[HSE06 hybrid DFT] tetragonal ZrTiSi2O8 [I-4] (remark: doubtful: it includes the strain energy of another functional's geometry): energy of mixing ΔE_mix (reference states: ZrSiO4 and TiSiO4, both in space group I41/a) = 19.51 meV atom⁻¹